Simulation summary

| Crystal | Space group | Method | E_mix (ref. HgTe and ZnTe, both F-43m) [meV/atom] |
|---|---|---|---|
| ordered Zn0.25Hg0.75Te | P-43m, No. 215 | DFT (PBEsol) | 8.403 |